Simulation summary

We ran r2SCAN+D4 on BiI2Cl [C2/m] and found that its calculated band gap of the free-standing monolayer is 2.30 eV.